| formula | case | method | remark | energy of the transition state with respect to the separated reactants [eV] | activation barrier from the adsorbed state [eV] | shift of the transition-state energy by the inhibitor, inhibited less uninhibited surface, each at its best site [eV] | adsorbed-product state energy with respect to the isolated reactants [eV] | reaction energy between isolated reactants and isolated products [eV] |
|---|---|---|---|---|---|---|---|---|
| a-SiO2 with an OH site density of 4.1 sites/nm² | reaction O-H* + WF6 → O-WF5* + HF at a full inhibitor layer of bis(dimethylamino)dimethylsilane (bound by SiMe2(NMe2)2 + H* → SiC4H12N* + C2H7N; 2.1 per nm²), 1.45 nm² periodic slab model | rev-vdW-DF2//r2SCAN+rVV10 | not checked against measurements; one patch of a glass that a learned potential made; the slab has a lower form | 1.02 | 1.38 | 0.82 | 0.38 | 0.42 |